Calculated properties

r2SCAN+rVV10 gives K2TiF6 (space group #164) a lowest optical vibration at Γ of 71 cm⁻¹ and a highest vibration at Γ, with the longitudinal shift of 685 cm⁻¹.
r2SCAN+rVV10 gives trigonal Rb2GeF6 a lowest optical vibration at Γ of 79 cm⁻¹ and a highest vibration at Γ, with the longitudinal shift of 640 cm⁻¹.
r2SCAN+rVV10 gives Ba2BiI (space group #166) a lowest optical vibration at Γ of 57 cm⁻¹ and a highest vibration at Γ, with the longitudinal shift of 119 cm⁻¹.
r2SCAN+rVV10 predicts that Ba2BiCl (space group #166) has a lowest optical vibration at Γ of 74 cm⁻¹ and a highest vibration at Γ, with the longitudinal shift of 142 cm⁻¹.